Computed values

DFT-HSE06 predicts that stannite SnCdCu2Te4 has a cell volume per atom of 30.5 Å3/atom.

DFT-r2SCAN predicts that Pd2Sn (space group Pnma) has a cell volume per atom of 16.8 Å3/atom.